| Formula | Symmetry | Method | E_form [eV per atom] |
|---|---|---|---|
| Sc₂Pd | Fd-3m, #227 | DFT-r2SCAN | -0.7 |